Simulation summary

We ran DFT-r2SCAN on a neutral Mg vacancy defect (Vac<sub>Mg</sub>) in Ti<sub>2</sub>Zr<sub>3</sub>Mg [P4/mmm, No. 123] (24-atom supercell) and found that its mean radial shift ⟨Δr⟩ of the defect's first neighbours (negative if inward) is 0.004 Å and its largest displacement magnitude among host-lattice atoms is 0.049 Å.